Simulation summary

K2BaSnTe4 in I-42m | r²SCAN+rVV10 with independent particles and HSE06's gap | independent-particle electronic dielectric constant: 6.52 | variation of the optical absorption onset with polarisation: 0.13 eV | photovoltaic efficiency limit for an absorber thickness of 500 nm: 12.9 % | absorption coefficient at 589 nm: 0.39 per μm
LiSrB3S6 in Cc | r²SCAN with independent particles and HSE06's gap | independent-particle electronic dielectric constant: 4.31 | Abbe no.: 17.7 | variation of the optical absorption onset with polarisation: 0.05 eV | absorption coefficient at 589 nm: 0.00 per μm
Cs2CdI2Cl2 in I4/mmm, gap: HSE06, wavelength: 589, thickness: 500 | r²SCAN+rVV10 with independent particles and HSE06's gap | independent-particle electronic dielectric constant: 3.40
Lu2C3Cl2 in I4/mmm | r²SCAN+D4 with independent particles and r²SCAN+D4's gap | independent-particle electronic dielectric constant: 5.94 | variation of the optical absorption onset with polarisation: 0.42 eV
K2Te2Se in Immm | r²SCAN+rVV10 with independent particles and HSE06's gap | independent-particle electronic dielectric constant: 12.32 | variation of the optical absorption onset with polarisation: 1.08 eV | photovoltaic efficiency limit for an absorber thickness of 500 nm: 18.9 % | absorption coefficient at 589 nm: 67.01 per μm
Ba3Ge2O4Te3 in R3m | r²SCAN with independent particles and G0W0's gap | independent-particle electronic dielectric constant: 4.53 | Abbe no.: 16.8 | variation of the optical absorption onset with polarisation: 0.19 eV | photovoltaic efficiency limit for an absorber thickness of 500 nm: 0.9 % | absorption coefficient at 285 nm: 15.77 per μm
RhSbAs in P21/c, gap: own, wavelength: 589, thickness: 500 | r²SCAN with independent particles and r²SCAN's gap | independent-particle electronic dielectric constant: 25.82
InGa3SeS3 in P3m1, gap: own, wavelength: 589, thickness: 500 | r²SCAN with independent particles and vdW-DF-cx's gap | independent-particle electronic dielectric constant: 7.78